Computed values

Within r2SCAN+rVV10//rev-vdW-DF2, the loss of one H atom from adsorbed HCOOH to the Mo(110) surface, leaving COOH* and H*, at a fluorine precoverage of 10.7 atoms per nm² (lateral cell area: 1.12 nm²) (remark: the same calculation in rev-vdW-DF2 missed its lab check on clean surfaces' barriers; the layer has a lower arrangement that the search missed; the barrier may be too high, as the path starts above the reactants' lowest state; the layer rearranges into a higher form than its reference, and a lower one may exist) is found to have a TS energy shift, covered minus clean surface, gas-referenced of 0.29 eV. H abstraction from NH3* forming NH2* and H* on Ru(0001) functionalized with 2.5 acac per nm² (1.59 nm² cell, acac: acetylacetonate) was studied in RPBE//rev-vdW-DF2 (remark: the barrier may be too high, as the path starts above the reactants' lowest state; the clean surface's cell may differ in width), where its TS energy shift, covered minus clean surface, gas-referenced equals 0.47 eV. the reaction Ir(EtCp)(cod)* → Ir(cod)* + (EtCp)* on Ir(111) precovered with 5.0 O per nm² (1.61 nm² cell, cod: 1,5-cyclooctadiene) was studied in r2SCAN+rVV10//rev-vdW-DF2 (remark: the same calculation in rev-vdW-DF2 missed its lab check on clean surfaces' barriers; the saddle is mainly another motion than the bond's breaking; the clean surface's value is doubtful), where its TS energy shift, covered minus clean surface, gas-referenced equals -0.03 eV. Within optB88-vdW//rev-vdW-DF2, the reaction Co(tmeda)Cl* → CoCl* + tmeda* on Co/Si-terminated CoSi(100) precovered with 15.4 Si per nm² (1.56 nm² cell, tmeda: tetramethylethylenediamine) (remark: the same calculation in rev-vdW-DF2 missed its lab check on clean surfaces' barriers; the saddle has no imaginary mode on a rigid slab; the surface itself rearranges; the layer is metastable; a lower path, on which other bonds change too, may exist; DFT didn't follow the whole path; the saddle is mainly another motion than the bond's breaking; it binds differently on the clean surface; the clean surface's cell may differ in width) is found to have a TS energy shift, covered minus clean surface, gas-referenced of 0.50 eV. the reaction Ru(cyclo[C(CHCH3)CHCHCHCH])* → Ru* + cyclo[C(CHCH3)CHCHCHCH]* on Al-terminated RuAl(100) precovered with 7.4 Al per nm² (1.07 nm² cell) was studied in r2SCAN+rVV10//rev-vdW-DF2 (remark: the same calculation in rev-vdW-DF2 missed its lab check on clean surfaces' barriers; a lower path, on which other bonds change too, may exist; only an estimate, as no saddle converged; the clean surface's value is doubtful), where its TS energy shift, covered minus clean surface, gas-referenced equals -0.75 eV. Within r2SCAN+rVV10//rev-vdW-DF2, the reaction SiCl* → Cl* + Si* on Si-terminated tetragonal MoSi2(112) precovered with 4.8 Si per nm² (1.24 nm² cell) (remark: the same calculation in rev-vdW-DF2 missed its lab check on clean surfaces' barriers; the barrier may be far too high, as the path may not begin at the reactant's lowest pose; the surface itself rearranges; a lower path, on which other bonds change too, may exist; the clean surface's value is doubtful) is found to have a TS energy shift, covered minus clean surface, gas-referenced of 0.16 eV. the reaction Cu(acac)2* → Cu(acac)* + acac* on Al-terminated θ-CuAl2(001) precovered with 10.9 O per nm² (1.83 nm² cell, acac: acetylacetonate) was studied in optB88-vdW//rev-vdW-DF2 (remark: the same calculation in rev-vdW-DF2 missed its lab check on clean surfaces' barriers; the layer has a lower arrangement that the search missed; the surface itself rearranges; counts from the reactant's rearranged layer; the top may be too high, as its layer is in a higher form than the reactant's; only an estimate, as no saddle converged; it binds differently on the clean surface; the clean surface's cell may differ in width; the clean surface's value is doubtful; further bonds break past the saddle; the top lies below the separated reactants or products), where its TS energy shift, covered minus clean surface, gas-referenced equals -0.24 eV. splitting of Rh(CH2CHCH)(CO)2* into Rh(CO)2* and CH2CHCH* on the (111) face of rhodium with preadsorbed oxygen at 9.9 × 10¹⁴ cm⁻² (lateral cell area: 1.01 nm²) was studied in RPBE//rev-vdW-DF2 (remark: the layer rearranges into a higher form than its reference, and a lower one may exist; the search may have missed a lower arrangement of the layer; it binds differently on the clean surface; the clean surface's value is doubtful), where its TS energy shift, covered minus clean surface, gas-referenced equals 3.38 eV. Within r2SCAN+rVV10//rev-vdW-DF2, the reaction H2* → 2 H* on Al/Sc-terminated Al3Sc(111) precovered with 13.8 Al per nm² (lateral cell area: 1.16 nm²) (remark: the same calculation in rev-vdW-DF2 missed its lab check on clean surfaces' barriers; only an estimate, as no saddle converged; it binds differently on the clean surface) is found to have a TS energy shift, covered minus clean surface, gas-referenced of 0.51 eV. Within r2SCAN+rVV10//rev-vdW-DF2, the reaction Ti(C6H6)2* → Ti(cyclo[CCHCHCHCHCH])(C6H6)* + H* on Si-terminated C54-TiSi2(111) precovered with 15.4 Si per nm² (lateral cell area: 1.82 nm²) (remark: the same calculation in rev-vdW-DF2 missed its lab check on clean surfaces' barriers; the barrier may be too high, as the path starts above the reactants' lowest state; the layer is metastable; the barrier may be too low, as DFT didn't follow the whole path; it binds differently on the clean surface; the clean surface's cell may differ in width) is found to have a TS energy shift, covered minus clean surface, gas-referenced of -0.35 eV. the reaction Ti(CH3CH(CH3)O)4* → Ti(CH3CH(CH3)O)3(CH3C(CH3)O)* + H* on Al-terminated Al3Ti(110) precovered with 5.9 CH3 per nm² (lateral cell area: 1.87 nm²) was studied in RPBE//rev-vdW-DF2 (remark: the barrier may be too low, as DFT didn't follow the whole path; it binds differently on the clean surface), where its TS energy shift, covered minus clean surface, gas-referenced equals 4.88 eV. the reaction Al(CH3)3* → Al(CH3)2* + CH3* on Al/Ni-terminated NiAl(110) precovered with 1.2 iPr-amd per nm² (1.64 nm² cell, iPr-amd: N,N'-diisopropylacetamidinate) was studied in r2SCAN+rVV10//rev-vdW-DF2 (remark: the same calculation in rev-vdW-DF2 missed its lab check on clean surfaces' barriers; the saddle has no imaginary mode on a rigid slab; the clean surface's cell may differ in width), where its TS energy shift, covered minus clean surface, gas-referenced equals 0.29 eV.